Calculated properties

formula  symmetry  system  functional  remark  result
Ga5AlSb6  P3m1  Pb substituting for Ga (site 4 of 5), 1 in 15  SCAN  -  calculated energy gap between occupied and unoccupied states 0.000 eV
GaP  -  thin (110)-oriented layer, ≈10 Å thick, P → Sb substitution at the outermost P sites  rev-vdW-DF2  -  work function Φ 4.20 eV
MoZrN$_{2}$  P$\bar{6}$m2  -  DFT (PBEsol)  -  ΔE$_{f}$ -1.12 eV/atom
SiGe$_{2}$N$_{4}$  P2$_{1}$/m  -  DFT (PBEsol)  -  density ρ 4.644 g/cc; avg. NN distance r$_{NN}$ 1.778 Å; lattice constant a 7.882 Å; unit-cell edge length b 3.023 Å; lattice constant c 7.914 Å; cell angle beta (conventional cell) 119.6 deg
ordered Sn$_{0.5}$Ge$_{0.25}$Si$_{0.25}$O$_{2}$  C2  neutral Ge$_{\mathrm{i}}$ defect, 24-atom simulation cell  HSE06@PBE  -  calculated largest gap near E$_{F}$ 2.553 eV; calculated energy gap between occupied and unoccupied states 2.553 eV
TaCrC$_{2}$  R$\bar{3}$m  -  DFT (PBEsol)  -  net magnetic moment μ 0.40 μB per atom
NiCoSi$_{2}$  Pmc2$_{1}$  neutral Vac$_{\mathrm{Si}}$ defect (next to 4 Co, 2 Ni and 2 Si), 32-atom supercell, elemental reference states  DFT (PBEsol)  -  defect formation energy 3.43 eV
TaSe$_{2}$  P6$_{3}$/mmc  -  PET-OMAD-S (machine-learned potential)  doubtful: it includes the strain energy of another functional's geometry  ΔE$_{f}$ -0.83 eV/atom
Al$_{2}$Ga$_{5}$P$_{2}$As$_{5}$  Cm  neutral Vac$_{\mathrm{Ga}}$ defect (site 5 of 5), 42-atom simulation cell  DFT (PBE)  doubtful: the moment doesn't fit the electron count, so bands are partly filled on this k-mesh  cell spin magnetic moment 1.222 Bohr magnetons; largest on-site spin moment 0.165 Bohr magnetons
beta-GaSe  P6$_{3}$/mmc  2D sheet, thickness 1 layer  PBE+D3(BJ)  -  directionally averaged hole effective mass (harmonic mean) 3.045 m_e
Hf2Ti2NbN5  R3m  -  PET-OMat-S (machine-learned potential)  -  elastic stiffness c44 173.9 GPa; Poisson's ratio ν$_{H}$ in the Hill approximation 0.272
ordered Sn$_{0.25}$Si$_{1.25}$Ge$_{0.5}$C  P3m1  Ga$_{\mathrm{Si}}$ defect (site 3 of 5), x_Ga = 20%  PBE+D3(BJ)  -  density of states N(E) averaged over approximately E$_{F}$ ± 0.4 eV 0.112 states/eV per atom